Task: estimate the r2SCAN, Reuss's bound at 300 K result for monoclinic Ca₃MoO₆ (space group P2₁/c, monoclinic).
Answer: Reuss bulk modulus at 300 K by r2SCAN 123.4 GPa

Q: What does r2SCAN, Reuss's bound at 300 K give for tetragonal magnesium germanium diphosphide (space group I4̄2d, tetragonal)?
A: The Reuss bulk modulus at 300 K by r2SCAN is 69.2 GPa.